{"formula": "Al(MeCp)I2 adsorbed on Al-terminated D023-ZrAl3(110)", "xc": "RPBE//rev-vdW-DF2", "remark": "the same calculation in rev-vdW-DF2 missed its lab check on binding energies; some starts fell apart, so it may be short-lived", "G_ads (harmonic), 10 Pa, 200 °C [eV]": 0.41, "G_ads (harmonic), 10 Pa, 300 °C [eV]": 0.70, "G_ads (harmonic), 10 Pa, 400 °C [eV]": 0.98}
{"formula": "Al(hfac)Cl2 adsorbed on Al/Cu-terminated θ-CuAl2(101)", "case": "hfac: hexafluoroacetylacetonate", "xc": "rev-vdW-DF2", "remark": "this method missed its lab check on binding energies; the surface itself rearranges", "G_ads (harmonic), 10 Pa, 200 °C [eV]": -0.22, "G_ads (harmonic), 10 Pa, 300 °C [eV]": 0.08, "G_ads (harmonic), 10 Pa, 400 °C [eV]": 0.37}